## CaLa2PbO6 (space group R-3)
HSE06 results
calculated smallest direct gap: 4.660 eV
shear modulus (Hill average): 49.64 GPa
Young's modulus (Hill average): 125.9 GPa
elastic constant C11: 201.3 GPa
elastic constant C12: 88.92 GPa
elastic constant C13: 37.52 GPa

## KNaCu2C4 (space group P4/mmm)
PBEsol results
median energy of the optical transitions: 4.012 eV